{"compound": "gas-phase electron-impact dissociative ionization SiCl + e⁻ → Cl⁺ + Si + 2e⁻", "method": "CCSD(T)//ωB97X-D3(BJ)", "remark": "not checked against measurements", "E_th (thermochemical, 0 K) [eV]": 17.22}
{"compound": "HfO2 in the antipolar Pbca structure with a cation-site Ti doping level of 6.25%", "system": "clamped to the polar phase's (001) plane at -2% biaxial strain, in its own lowest orientation, one quasi-random Hf30Ti2O64 cell", "method": "r2SCAN", "remark": "not checked against measurements", "calculated E_g (counting any defect levels) [eV]": 3.4}